Computed values

baddeleyite (ZrO2), O vacancy (VO), charge +2, on the O site with 3 Zr at 2.05 to 2.16 Å, atom: Zr with 6 O at 2.04 to 2.22 Å, 2.3 Å from the defect | HSE06 ΔSCF on r2SCAN geometries (remark: such values missed their lab check, which had only other elements) | Zr 3d core-level shift (CLS) referenced to the ideal bulk crystal: 0.52 eV